First-principles data

When Br_Te (site 3 of 3) in S2Se3Te3Ti4 (P3m1) (1 out of 9) is calculated with PBE+D3(BJ), the density of electronic states g(E) within roughly 0.4 eV on either side of the Fermi level is 0.605 states/eV per atom.
When Al6NbW (Cmmm) is calculated with DFT-PBEsol, the density of electronic states g(E) within roughly 0.4 eV on either side of the Fermi level is 0.345 states/eV per atom.
We ran DFT (LDA) on GeSiTi (Fdd2) and found that its density of electronic states g(E) within roughly 0.4 eV on either side of the Fermi level is 0.358 states/eV per atom.
We ran DFT-r2SCAN on a neutral Al-on-Hf antisite (next to 1 C and 1 N) in Hf6Al2CN (C2/m) (30-atom cell) and found that its density of electronic states g(E) within roughly 0.4 eV on either side of the Fermi level is 0.489 states/eV per atom.
We ran DFT-PBE on OsZr (Pm-3m) and found that its density of electronic states g(E) within roughly 0.4 eV on either side of the Fermi level is 0.239 states/eV per atom.
We ran DFT-r2SCAN on Ni substituting for Si in CeRu2Si2 (I4/mmm) (10% Ni) and found that its density of electronic states g(E) within roughly 0.4 eV on either side of the Fermi level is 0.880 states/eV per atom, its spin polarization around the Fermi energy is 31.75 %, its net spin magnetic moment per cell is 4.23 μ_B and its highest spin magnetic moment among all atomic sites is 0.724 μ_B.
When Pt5Rh3 (I4/mmm) is calculated with DFT-PBE (remark: doubtful: the average over energy may be far from the value at the Fermi level itself, and can even change the other way), the density of electronic states g(E) within roughly 0.4 eV on either side of the Fermi level is 1.660 states/eV per atom.
We ran RPBE on Cu_Ni in millerite (NiS) (dopant: Cu, 16.7%) and found that its density of electronic states g(E) within roughly 0.4 eV on either side of the Fermi level is 0.585 states/eV per atom.
We ran DFT-PBE on W_Mo in GeMoSi (Cmcm) (dopant: W, 25%) and found that its density of electronic states g(E) within roughly 0.4 eV on either side of the Fermi level is 0.193 states/eV per atom.
When Ti_Nb (site 1 of 2) in C3Nb2Ta3V (P3m1) (1 out of 8) is calculated with DFT-PBEsol, the density of electronic states g(E) within roughly 0.4 eV on either side of the Fermi level is 0.454 states/eV per atom.
We ran DFT (LDA) on In_Pd (next to 6 Pd and 6 Pt) in Pd3Pt5 (P2/m) (dopant: In, 16.7%) (remark: doubtful) and found that its density of electronic states g(E) within roughly 0.4 eV on either side of the Fermi level is 1.225 states/eV per atom.
When Ni3RuSi8 (Pm-3m) is calculated with MS2, the density of electronic states g(E) within roughly 0.4 eV on either side of the Fermi level is 0.202 states/eV per atom.
When Pb_Li in LiPd3 (Pm-3m) (1 out of 8) is calculated with MS2, the density of electronic states g(E) within roughly 0.4 eV on either side of the Fermi level is 0.785 states/eV per atom.
We ran DFT (LDA) on I_S in 3R-CS2Ta2 (1 out of 14) and found that its density of electronic states g(E) within roughly 0.4 eV on either side of the Fermi level is 0.268 states/eV per atom.
We ran revTPSS on La_Sr in Pt2Sr (Fd-3m) (1 out of 8) and found that its density of electronic states g(E) within roughly 0.4 eV on either side of the Fermi level is 0.585 states/eV per atom.
We ran DFT (LDA) on In_Ta in MoS3SeTa (P3m1) (1 out of 4) and found that its density of electronic states g(E) within roughly 0.4 eV on either side of the Fermi level is 0.250 states/eV per atom.